Computed values

The complex formed by a Ga-site vacancy and N replacing O (VGa–NO) in beta-Ga₂O₃ (#12) (on the Ga site with 4 O neighbours at a mean 1.84 Å and the O site with 3 Ga neighbours at a mean 1.87 Å, net spin 2 μB at charge 0 and 1 μB at charge -1) was studied in DD-r²SCAN (remark: one charge is never the lowest (negative U); such barriers missed their lab check, and real ones can be far lower), where its classical capture barrier from the configuration-coordinate curves (electron capture at charge 0) equals 0.00 eV and its Marcus capture barrier (electron capture at charge 0) equals 0.00 eV. Within HISS, a Ge vacancy near the interface of pseudomorphic Si₀.₅Ge₀.₅ on Si(001) (7.7 Å into the Si0.5Ge0.5 from interface 1, at a site bonded to 3 Ge + 1 Si, Fermi level at the VBM of Si0.5Ge0.5, against Ge) (remark: one site in one model; not checked against measurements) is found to have a formation energy (charge +1) of 3.88 eV.